Calculated properties

HSE06 gives Os replacing Ga (OsGa) in ZnGaInO4 (P2/m) (Ga and Zn ordered in rows, charge +3, spin 1, about Cs symmetry, nucleus: In with 6 O at 2.14 to 2.39 Å, 3.72 Å from the atom with the most spin) (remark: the isotropic part lacks core polarization) an A_iso(¹¹⁵In) of -6.36 MHz and an anisotropic ¹¹⁵In hyperfine interaction constant b (A∥ = a + 2b) of 1.78 MHz.
PBEsol on HSE06 geometries predicts that a Ti–vacancy defect pair (TiIn–VIn) in bixbyite In2O3 (charge -1, spin 1/2, on the In site with 6 O at a mean 2.18 Å and the In site with 6 O at a mean 2.19 Å, about C1 symmetry, nucleus: In with 6 O at 2.11 to 2.23 Å, 2.23 Å from the atom with the most spin) (remark: this charge is never the stable one; the isotropic part lacks core polarization) has an A_iso(¹¹⁵In) of -126 MHz and an anisotropic ¹¹⁵In hyperfine interaction constant b (A∥ = a + 2b) of 0.85 MHz.